electron-impact ion-pair formation from gas-phase InF<sub>3</sub>(CO) producing InF<sub>3</sub>⁻ and CO⁺ was studied in ωB97M-V//ωB97X-D3(BJ) (remark: not checked against measurements), where its thermochemical threshold energy at 0 K equals 12.21 eV.
the gas-phase ion-pair dissociation e⁻ + As(O)H → AsH⁺ + O⁻ + e⁻ was studied in ωB97M-V//ωB97X-D3(BJ) (remark: not checked against measurements), where its thermochemical threshold energy at 0 K equals 12.52 eV.
Within ωB97M-V//ωB97X-D3(BJ), the gas-phase electron-impact dissociative ionization e + NHBr<sub>2</sub> → NHBr⁺ + Br + 2e (remark: not checked against measurements; a ground state's spin is unsure) is found to have a thermochemical threshold energy at 0 K of 11.74 eV.
the gas-phase DEA reaction SiF<sub>2</sub>Br<sub>2</sub> + e⁻ → SiFBr<sub>2</sub>⁻ + F was studied in ωB97M-V//ωB97X-D3(BJ) (remark: not checked against measurements), where its thermochemical threshold energy at 0 K equals 3.56 eV.
Within ωB97M-V//ωB97X-D3(BJ), the gas-phase dissociative ionization e⁻ + TiF4(SMe2) → TiF4 + Me2S⁺ + 2 e⁻ (remark: not checked against measurements) is found to have a thermochemical threshold energy at 0 K of 9.09 eV.
the gas-phase dissociative ionization e⁻ + InCl3(PMe3) → InCl3 + PMe3⁺ + 2 e⁻ was studied in r²SCAN-D4//ωB97X-D3(BJ) (remark: not checked against measurements), where its thermochemical threshold energy at 0 K equals 9.06 eV.
Within ωB97M-V//ωB97X-D3(BJ), the gas-phase ion-pair formation e⁻ + HfBr4 → HfBr3⁺ + Br⁻ + e⁻ (remark: not checked against measurements) is found to have a thermochemical threshold energy at 0 K of 8.82 eV.
Within r²SCAN-D4//ωB97X-D3(BJ), the gas-phase ion-pair formation e⁻ + GeBr2I2 → GeBr2I⁺ + I⁻ + e⁻ (remark: not checked against measurements) is found to have a thermochemical threshold energy at 0 K of 7.26 eV.
the gas-phase dissociative ionization e⁻ + SiH2=NH → SiH2⁺ + NH + 2 e⁻ (parent molecule: silanimine) was studied in PBE0-D3(BJ)//ωB97X-D3(BJ) (remark: not checked against measurements), where its thermochemical threshold energy at 0 K equals 13.52 eV.
Within PBE0-D3(BJ)//ωB97X-D3(BJ), the gas-phase dissociative ionization e⁻ + Ir(O)H2 → IrH2⁺ + O + 2 e⁻ (remark: not checked against measurements) is found to have a thermochemical threshold energy at 0 K of 13.24 eV.
Within CCSD(T)//ωB97X-D3(BJ), the reaction HfO(OH)(g) + e⁻ → Hf(OH)(g) + O⁻(g) (remark: not checked against measurements) is found to have a thermochemical threshold energy at 0 K of 5.90 eV.
Within r²SCAN-D4//ωB97X-D3(BJ), the gas-phase dissociative ionization e⁻ + GeMe2(OMe)2 → GeMe2(OMe) + OCH3⁺ (rearranged) + 2 e⁻ (remark: not checked against measurements) is found to have a thermochemical threshold energy at 0 K of 11.20 eV.